## VLu2AsS8 (No. 119)
HSEsol results
computed band gap: 1.70 eV

## Mg<sub>3</sub>ZnF<sub>8</sub> (Immm, no. 71)
DFT-PBEsol results
density: 3.622 g/cm³
mean distance to the nearest neighbour: 1.992 Å
lattice constant a: 6.153 Å
lattice constant b: 6.568 Å
lattice constant c: 6.586 Å
mean distance from Zn to its 6 nearest neighbours: 2.036 Å

## Cd<sub>3</sub>SeTe<sub>2</sub>(100) slab (I-4m2, no. 119), 6.7 Å film
DFT-PBEsol results
surface energy: 0.31 J/m²

## Na2CdPb (F-43m), (110) surface, 8.0 Å film
r²SCAN+SOC results
density of states within about 0.2 eV of the Fermi level: 0.349 states/eV per atom

## NaLiAl<sub>2</sub>Se<sub>4</sub> (C222<sub>1</sub>, no. 20), neutral vacant aluminum site (site 1 of 2), 32-atom cell, from the pure elements
DFT (LDA) results
remark: doubtful: it includes the strain energy of another functional's geometry
formation energy: 4.66 eV

## In2GaAl2P5 (R3m), (11-20) surface, 6.0 Å film
DFT-PBEsol results
surface energy: 0.85 J/m²

## InGaBi<sub>2</sub>(001) slab (P-4m2, no. 115), 4.8 Å film
DFT-PBEsol results
remark: doubtful
density of states within about 0.2 eV of the Fermi level: 0.305 states/eV per atom

## TiBiRu2O6 (R3)
rev-vdW-DF2+U results
density of states within about 0.4 eV of the Fermi level: 0.526 states/eV per atom
spin polarisation near the Fermi level: -34.75 %
largest spin moment on one atom: 0.506 μB

## CsSi (cesium monosilicide) (Cmcm, no. 63), neutral vacant cesium site, 36-atom cell, Cs-rich
DFT-PBEsol results
formation energy: 1.10 eV

## HgReO<sub>3</sub> (Pm-3m, no. 221), indium at the rhenium position, 1 in 8
AM05 results
remark: doubtful: it includes the strain energy of another functional's geometry
substitution energy: 0.62 eV

## Cd2SSe (P3m1), neutral S vacancy, 36-atom cell, from the pure elements
PET-OMat-S (machine-learned potential) results
formation energy: 2.68 eV

## MgPtZn (Imma, no. 74)
DFT-PBEsol results
lattice constant a: 4.946 Å
lattice constant b: 5.481 Å
lattice constant c: 7.047 Å
density: 9.902 g/cm³
mean distance to the nearest neighbour: 2.648 Å
mean distance from Mg to its 16 nearest neighbours: 3.048 Å

## FeNiB<sub>2</sub>(010) slab (Pmn2<sub>1</sub>, no. 31), 10.2 Å film
DFT-r2SCAN results
remark: doubtful: it includes the strain energy of another functional's geometry
surface energy: 2.63 J/m²

## ZnCdSe<sub>2</sub> (R3m, no. 160), neutral vacant zinc site, 28-atom cell
DFT-PBEsol results
mean outward shift of the defect site's first shell of neighbours: -0.082 Å
largest shift of a host atom: 0.271 Å

## HfTaSi<sub>2</sub> (R-3m, no. 166), neutral vacant silicon site, 28-atom cell
DFT-PBEsol results
density of states within about 0.4 eV of the Fermi level: 0.421 states/eV per atom

## Bi<sub>2</sub>O<sub>2</sub>Se (bismuth oxyselenide) (I4/mmm, no. 139), (100) slab, 7.9 Å film
DFT-HSE06 results
computed band gap: 2.20 eV